DFT results

crystal; space group; case; method; P–Ge nearest-neighbour bond length for charge 0 [Å]; off-center displacement of P (charge state 0) [Å]; P–Ge nearest-neighbour bond length for charge -1 [Å]; off-center displacement of P (charge state -1) [Å]
Ge4SeS3; P-1; P on Se's site, an ordered alloy; HSE06; 2.37; 0.13; 2.43; 0.07